Crystal; Space group; System; Functional; Remark; Result
Pt3ZnPbSb (platinum zinc lead antimonide); Amm2; -; r2SCAN; -; mean bond length at the Pb site for 6-fold coordination 2.800 Å
CsHSe; R3m; (11-20) surface plane, 8.4 Å thick film; PBEsol; -; CBM depth below vacuum 1.77 eV
C3Hf4LuN3Y; P2/m; -; SevenNet-l3i5 (machine-learned potential); -; bulk modulus K 204 GPa
Ag3PSe4; Pmn21; substitutional Ir impurity at the P site (Ir_P), 1 out of 4; HSE06; -; "calculated largest energy gap near the Fermi level 0.960 eV; calculated gap between the highest occupied and lowest unoccupied levels 0.960 eV"
LaRu4B4 (lanthanum ruthenium boride); P42/n; substitutional Ce impurity at the La site (Ce_La), 1 out of 4; HSE06; -; DOS near E_F (about ±0.4 eV) 0.369 states/eV per atom
BaLaO; P4/nmm; Se substituting for O, 1 in 8; PBEsol; doubtful: a reported test of magnetic order or of stability may not show what is said of it; substitutional energy 2.07 eV
Pd6Al5; Immm; (001) surface, 6.4 Å film; PBEsol; -; electron work function 4.80 eV
ordered TaAs0.4P0.6; P-6m2; substitutional B impurity at the P site (B_P) (site 2 of 2), 1 out of 9; HSE12s; -; DOS near E_F (about ±0.4 eV) 0.277 states/eV per atom